Simulation summary

## Cu2CdTiTe4 (space group I-42m), +1% uniaxial strain along [110], other dimensions held
PBEsol results
remark: doubtful: the gap is so narrow that the bands may be inverted
average electron effective mass: 0.71 m_e

## GaAl4P5 (space group Cm), -1% biaxial strain in the (001) plane
PBEsol results
average electron effective mass: 0.33 m_e

## InGe2SbS5, free-standing 2D crystal
PBE results
average electron effective mass: 0.23 m_e

## Ge2SbScSe5, sheet, -2% biaxial strain in its plane
PBEsol results
remark: doubtful
average electron effective mass: 0.74 m_e

## Na3NbO8 (space group I-42m), biaxial ε_∥ = +1%, (001) plane
PBE results
remark: doubtful
average electron effective mass: 2.41 m_e

## BaZnCO3F2 (space group P63/m), -1.5% biaxial strain in the (10-10) plane
PBEsol results
average electron effective mass: 0.54 m_e

## CsLiPb2Cl6 (space group P4/mmm)
PBEsol results
average electron effective mass: 0.32 m_e

## Ba6TiSiO10 (space group I-42m)
PBE results
average electron effective mass: 1.73 m_e

## Tl2MgZnH6 (space group Fm-3m), biaxial ε_∥ = +0.8%, (110) plane
PBEsol results
average electron effective mass: 0.25 m_e

## 2H-WSe2 (space group P63/mmc)
rVV10 results
average electron effective mass: 0.51 m_e

## ZrSiN2O (space group Cc), constrained to the GeSiN2O lattice
PBEsol results
average electron effective mass: 1.64 m_e

## K3Mo2Cl9 (space group P63/mmc)
PBE results
average electron effective mass: 2.31 m_e

## chalcopyrite NaPN2 (space group I-42d)
PBE results
average electron effective mass: 0.95 m_e

## K2PtC2 (space group P-3m1), shear strain of +5.4% between the [11-20] and [1-100] directions
PBE results
average electron effective mass: 0.25 m_e

## HZO (HfZrO4) (space group R-3m)
LDA (VWN) results
average electron effective mass: 0.86 m_e

## Cd3ZnS4 (space group Pm), constrained to the Cd3ZnSe4 lattice
r²SCAN results
average electron effective mass: 0.15 m_e

## zinc-blende SiGe (space group F-43m)
WC results
average electron effective mass: 0.27 m_e

## beta-germanium nitride, biaxial ε_∥ = -1%, (0001) plane
r²SCAN+D3(BJ) results
average electron effective mass: 0.27 m_e

## In2GaAlO6 (space group P-6m2), +1.6% strain applied along the [0001] axis
PBEsol results
average electron effective mass: 0.23 m_e

## rock-salt thallium chloride
AM05 results
average electron effective mass: 0.33 m_e
expt.: TlCl (Pm-3m): electron mass 0.56 m_e (polaron mass, cyclotron resonance)

## Ga5P2As3 (space group I-4m2), -1% strain applied along the [100] axis
PBE results
average electron effective mass: 0.05 m_e

## BaTi2O5 (space group C2/m), +3% biaxial strain in the (001) plane
r²SCAN results
average electron effective mass: 1.03 m_e

## wurtzite boron nitride, +3% [0001] uniaxial strain, lateral dimensions fixed
PBEsol+D3(BJ) results
average electron effective mass: 0.42 m_e

## Ge2N2O (space group Cmc21)
r²SCAN results
average electron effective mass: 0.32 m_e

## dicesium trisulfide (Cs2S3) (space group Cmc21), shear strain of +3.6% between the [010] and [001] directions
PW91 results
average electron effective mass: 0.69 m_e

## fluorite magnesium fluoride (space group Fm-3m), -3% strain applied along the [110] axis
PBE results
average electron effective mass: 0.50 m_e

## BeCdNCl (space group P3m1)
WC results
average electron effective mass: 0.20 m_e

## H2SeO4 (space group P212121), -0.5% strain applied along the [010] axis
LDA results
average electron effective mass: 0.61 m_e

## Hf3ZrO8 (space group Pmm2), constrained to the Hf3TiO8 lattice
PBE results
average electron effective mass: 1.22 m_e

## GaAl3N4 (space group P-43m), +1.6% biaxial strain parallel to (001), zero out-of-plane strain
PBE+D3 results
average electron effective mass: 0.35 m_e

## lead chloride (PbCl2), free-standing 2D crystal
r²SCAN results
average electron effective mass: 0.44 m_e

## SiGe3N4O2 (space group P1), +1.6% [010] uniaxial strain, lateral dimensions fixed
PBE+D3(BJ) results
average electron effective mass: 0.38 m_e